the H–Fe pair (neutral atoms, isolated) (lowest state found, head-on (180° c.m. scattering), c.m. energies) was studied in scalar-relativistic PBE0 (remark: not checked against measurements), where its r$_{min}$(E = 1000 eV) equals 0.1525 angstrom and its r$_{min}$(E = 3000 eV) equals 0.0750 angstrom.
the C–Rb pair (neutral atoms, isolated) (lowest state found, head-on (180° c.m. scattering), c.m. energies) was studied in scalar-relativistic CCSD(T) (remark: not checked against measurements), where its r$_{min}$(E = 1 eV) equals 1.852 angstrom, its r$_{min}$(E = 3 eV) equals 1.648 angstrom, its r$_{min}$(E = 10 eV) equals 1.341 angstrom, its r$_{min}$(E = 30 eV) equals 1.089 angstrom, its r$_{min}$(E = 100 eV) equals 0.834 angstrom and its r$_{min}$(E = 300 eV) equals 0.599 angstrom.